Computed values

| Crystal | Symmetry | Functional | Remark | Intrinsic Seebeck coefficient at 600 K with DOS scattering [uV/K] | Intrinsic Seebeck coefficient at 900 K with DOS scattering [uV/K] |
|---|---|---|---|---|---|
| CuAlSnS₄ | Imma, No. 74 | r2SCAN + SOC | The undoped crystal's own electrons and holes change the coefficient by 10 μV/K or more up to 10¹⁸ per cm³ at 600 K and up to 10¹⁹ at 900 K, and the second set's often at heavier doping and lower temperature too. Those values, of which some even have their sign reversed, hang on the gap, and on giving electrons and holes the same relaxation time. r2SCAN usually makes a gap too narrow. HSE06 gives these bands a gap of 1.46 eV | -698 | -492 |